First-principles data

We ran HSE06 on GdAuF$_6$ (R$\bar{3}$) (remark: doubtful: the cells may be in different spin or electronic states, so their differences needn't come from the stated change) and found that its lowest optical phonon frequency at Γ (imaginary shown as negative) is 49.26 cm^-1.